r²SCAN run on Mg2PtCu (space group P4/mmm) finished: distance between the nearest magnesium and copper atoms = 2.71 angstrom, distance between the nearest magnesium and platinum atoms = 2.71 angstrom
r²SCAN run on W10Si3B3 (space group Fmm2) finished: closest B–B contact distance = 2.14 angstrom, distance between the nearest silicon and boron atoms = 2.28 angstrom, distance between the nearest tungsten and boron atoms = 2.33 angstrom, distance between the nearest tungsten and silicon atoms = 2.46 angstrom
r²SCAN run on La3MgGa2 (space group #164) finished: distance between the nearest lanthanum and gallium atoms = 3.15 angstrom, distance between the nearest lanthanum and magnesium atoms = 3.34 angstrom
r2SCAN+rVV10 run on C6H8N12Zn (space group #2) finished: distance between the nearest carbon and hydrogen atoms = 1.08 angstrom, closest N–N contact distance = 1.15 angstrom, distance between the nearest carbon and nitrogen atoms = 1.32 angstrom, distance between the nearest zinc and nitrogen atoms = 1.99 angstrom
r²SCAN run on CoZnSn (space group #62) finished: distance between the nearest cobalt and zinc atoms = 2.48 angstrom, distance between the nearest cobalt and tin atoms = 2.52 angstrom
r²SCAN run on Nb2O2(SO4)3 (space group #33) finished: distance between the nearest sulfur and oxygen atoms = 1.42 angstrom, distance between the nearest niobium and oxygen atoms = 1.68 angstrom
r2SCAN+rVV10 run on BaSr2LaSe4 (space group #10) finished: distance between the nearest strontium and selenium atoms = 3.07 angstrom, distance between the nearest lanthanum and selenium atoms = 3.08 angstrom, distance between the nearest barium and selenium atoms = 3.20 angstrom
r²SCAN run on CaY5Mg4 (space group #123) finished: distance between the nearest yttrium and magnesium atoms = 3.27 angstrom, closest Ca–Ca contact distance = 3.80 angstrom